Calculated properties

When HfZrTiTeS5 (P1) is calculated with rVV10 (remark: doubtful), the electron effective mass is 0.68 mₑ.

We ran DFT-r2SCAN on Sc3SnTe2 (Immm) and found that its formation enthalpy is -1.15 eV atom⁻¹.

When MgCdO2 (R3m) is calculated with DFT-r2SCAN, the formation enthalpy is -1.99 eV atom⁻¹.

We ran r²SCAN+D3(BJ) on AuS2Cl (C2221) and found that its computed bandgap energy is 1.18 eV.

We ran DFT-r2SCAN on Ti2VAlC2 (P63mc) and found that its volume per atom is 12.0 A^3/atom.

We ran DFT-r2SCAN on NbTi2Mo5 (I4/mmm) (fixed NbW2Mo5 cell) and found that its e-ph resistivity at 300 K (I ∥ ab) is 12.08 uOhm cm, its e-ph resistivity at 300 K (I ∥ c) is 11.69 uOhm cm, its electron-phonon coupling parameter is 0.618 and its electron MFP at 300 K is 5.537 nm.

When TiNbRu2 (P4/mmm) (+2.4% shear strain between [100] and [001]) is calculated with AM05, the DOS within ~0.2 eV of EF is 0.996 states/eV per atom, the Fermi velocity averaged over the Fermi surface is 3.279 10⁵ m/s, the E(ε) − E(0) is 2.430 meV/atom and the shear stress is 2.163 GPa.

We ran DFT-HSE06 on Ca2Y6Ga3Si (I4mm) and found that its DOS within ~0.4 eV of EF is 0.625 states/eV per atom.